Task: estimate the PET-MAD-S 1.6 (machine-learned potential) result for hexagonal ordered Hf<sub>0.5</sub>Ti<sub>0.5</sub>Pd<sub>2</sub>Al in No. 187 (remark: without LO-TO splitting).
Answer: highest zone-center phonon frequency 331 cm⁻¹

Task: estimate the SevenNet-l3i5 (machine-learned potential) result for cubic Co<sub>5</sub>Se<sub>8</sub> in No. 216 (remark: without LO-TO splitting).
Answer: highest zone-center phonon frequency 252 cm⁻¹

Q: What does PBEsol give for monoclinic BaAgBiSe<sub>3</sub> in No. 11 (remark: without LO-TO splitting)?
A: The highest zone-center phonon frequency is 159 cm⁻¹.

Task: estimate the PBEsol result for SrCuZnGe2 in P4/nmm (remark: without LO-TO splitting).
Answer: highest zone-center phonon frequency 216 cm⁻¹

Task: estimate the PBEsol result for orthorhombic Mg<sub>5</sub>Rh<sub>6</sub>Cu in No. 71 (remark: without LO-TO splitting).
Answer: highest zone-center phonon frequency 339 cm⁻¹

Task: estimate the PET-OMAD-S+D3(BJ) (machine-learned potential) result for In2Te5 in C2/m (remark: without LO-TO splitting).
Answer: highest zone-center phonon frequency 199 cm⁻¹

Task: estimate the PBEsol result for tetragonal La<sub>5</sub>PtZn<sub>4</sub> in No. 123 (remark: without LO-TO splitting).
Answer: highest zone-center phonon frequency 127 cm⁻¹

Q: What does PET-OMat-S (machine-learned potential) give for tetragonal CoNiCu in No. 129 (remark: without LO-TO splitting)?
A: The highest zone-center phonon frequency is 265 cm⁻¹.

Task: estimate the PBEsol result for orthorhombic RuCo<sub>2</sub>Ni<sub>2</sub>Al<sub>5</sub> in No. 38 (remark: without LO-TO splitting).
Answer: highest zone-center phonon frequency 415 cm⁻¹

Q: What does PBEsol give for tetragonal BaSr<sub>2</sub>Sc<sub>2</sub>O<sub>6</sub> in No. 139 (remark: without LO-TO splitting)?
A: The highest zone-center phonon frequency is 689 cm⁻¹.

Q: What does LDA give for tetragonal RhNiCu<sub>4</sub> in No. 123 (remark: without LO-TO splitting)?
A: The highest zone-center phonon frequency is 294 cm⁻¹.

Task: estimate the PBEsol result for hexagonal Mg<sub>3</sub>Pd<sub>2</sub>Ag<sub>3</sub> in No. 189 (remark: without LO-TO splitting).
Answer: highest zone-center phonon frequency 299 cm⁻¹

Task: estimate the PBEsol result for monoclinic TiSiNbGe<sub>3</sub> in No. 5 (remark: without LO-TO splitting).
Answer: highest zone-center phonon frequency 352 cm⁻¹

Task: estimate the PET-OMat-S (machine-learned potential) result for Nb8Ni in I4/mmm (remark: without LO-TO splitting).
Answer: highest zone-center phonon frequency 220 cm⁻¹

Task: estimate the PET-OMAD-S (machine-learned potential) result for hexagonal MgScAu<sub>2</sub> in No. 194 (remark: without LO-TO splitting).
Answer: highest zone-center phonon frequency 301 cm⁻¹

Q: What does PBEsol give for rhombohedral Ag<sub>3</sub>AuSe<sub>2</sub> in No. 155 (remark: without LO-TO splitting)?
A: The highest zone-center phonon frequency is 200 cm⁻¹.

Q: What does MACE-MPA-0 (machine-learned potential) give for tetragonal ScCrO<sub>4</sub> in No. 141 (remark: without LO-TO splitting)?
A: The highest zone-center phonon frequency is 828 cm⁻¹.

Q: What does PBEsol give for tetragonal ordered Hf<sub>0.8</sub>Zr<sub>0.2</sub>C in No. 87 (remark: without LO-TO splitting)?
A: The highest zone-center phonon frequency is 627 cm⁻¹.

Task: estimate the PBEsol result for tetragonal MnFe<sub>2</sub>Ni in No. 99 (remark: doubtful; without LO-TO splitting).
Answer: highest zone-center phonon frequency 281 cm⁻¹

Q: What does SevenNet-0+D3(BJ) (machine-learned potential) give for monoclinic YCuSTe in No. 14 (remark: without LO-TO splitting)?
A: The highest zone-center phonon frequency is 285 cm⁻¹.

Q: What does PET-OMat-S (machine-learned potential) give for Na2Tl3Br5 in C2/m (remark: without LO-TO splitting)?
A: The highest zone-center phonon frequency is 134 cm⁻¹.

Q: What does rigid-ion Morse (force field) give for monoclinic Mg<sub>2</sub>GeSi<sub>2</sub>O<sub>8</sub> in No. 12 (remark: without LO-TO splitting)?
A: The highest zone-center phonon frequency is 945 cm⁻¹.

Task: estimate the PBEsol result for VTi3C3N in R3m (remark: without LO-TO splitting).
Answer: highest zone-center phonon frequency 731 cm⁻¹

Task: estimate the SevenNet-0 (machine-learned potential) result for hexagonal Sc<sub>3</sub>RhPd<sub>2</sub>Ga<sub>3</sub> in No. 189 (remark: without LO-TO splitting).
Answer: highest zone-center phonon frequency 198 cm⁻¹